Compound  Case  Method  Remark  Classical capture barrier from the configuration-coordinate curves (hole capture at charge +2) [eV]  Marcus capture barrier (hole capture at charge +2) [eV]
m-HfO2  nitrogen on the oxygen site complexed with tantalum on the hafnium site (N_O–Ta_Hf), O sublattice position coordinated by 3 Hf atoms, mean separation 2.08 Å, total spin magnetization 1 μB (charge state +3), 0 μB (charge state +2), metastable state of the +3 defect  HISS  one charge is never the lowest (negative U); the pair isn't bound at some charges; the host also self-traps holes; such barriers missed their lab check, and real ones can be far lower  0.03  0.03